gas-phase ion-pair formation e⁻ + InCl3(thf) → InCl3⁻ + THF⁺ + e⁻, thf: tetrahydrofuran by B2GP-PLYP-D3(BJ)//ωB97X-D3(BJ) (remark: not checked against measurements) → thermodynamic threshold (T = 0 K) 8.14 eV
gas-phase dissociative electron attachment e⁻ + NiCpF → NiF + Cp⁻ by PBE0-D3(BJ)//ωB97X-D3(BJ) (remark: not checked against measurements) → thermodynamic threshold (T = 0 K) 1.98 eV
SnF⁺ + H + 2e⁻ channel in electron ionization of gaseous SnHF by r²SCAN-D4//ωB97X-D3(BJ) (remark: not checked against measurements) → thermodynamic threshold (T = 0 K) 9.83 eV
gas-phase dissociative ionization e⁻ + Si(vinyl)4 → Si(vinyl)3 + C2H3⁺ + 2 e⁻ by PBE0-D3(BJ)//ωB97X-D3(BJ) (remark: not checked against measurements) → thermodynamic threshold (T = 0 K) 12.57 eV
SiFCl2⁺ + I + 2e⁻ channel in electron ionization of gaseous SiFCl2I by B2GP-PLYP-D3(BJ)//ωB97X-D3(BJ) (remark: not checked against measurements) → thermodynamic threshold (T = 0 K) 11.30 eV
reaction MgCl(SH)(g) + e⁻ → Mg(SH)(g) + Cl⁻(g) by ωB97M-V//ωB97X-D3(BJ) (remark: not checked against measurements) → thermodynamic threshold (T = 0 K) 1.25 eV
gas-phase DI process e⁻ + Ta(SiH3)Cl4 → 2e⁻ + TaCl4⁺ + SiH3 by r²SCAN-D4//ωB97X-D3(BJ) (remark: not checked against measurements) → thermodynamic threshold (T = 0 K) 8.85 eV
gas-phase dissociative ionization e⁻ + Me2NNH2 → CH3NNH2 + CH3⁺ + 2 e⁻, parent molecule: 1,1-dimethylhydrazine by B2GP-PLYP-D3(BJ)//ωB97X-D3(BJ) (remark: this method's mean absolute error is over its lab check's limit) → thermodynamic threshold (T = 0 K) 12.37 eV
gas-phase electron-impact dissociative ionization Sb(CF3)3 + e⁻ → CF3⁺ + Sb(CF3)2 + 2e⁻ by r²SCAN-D4//ωB97X-D3(BJ) (remark: not checked against measurements) → thermodynamic threshold (T = 0 K) 11.29 eV
gas-phase reaction e + GaH3(C2H4) → GaH2(C2H4) + H⁺ + 2e by B2GP-PLYP-D3(BJ)//ωB97X-D3(BJ) (remark: not checked against measurements) → thermodynamic threshold (T = 0 K) 16.49 eV
the gas-phase ion-pair formation e⁻ + AlCl(PH3) → Al(PH3)⁺ + Cl⁻ + e⁻ by PBE0-D3(BJ)//ωB97X-D3(BJ) (remark: not checked against measurements) → thermodynamic threshold (T = 0 K) 6.85 eV
F-loss channel forming IrCl3⁻ in DEA to gaseous IrFCl3 by ωB97M-V//ωB97X-D3(BJ) (remark: not checked against measurements; a ground state's spin is unsure) → thermodynamic threshold (T = 0 K) -0.51 eV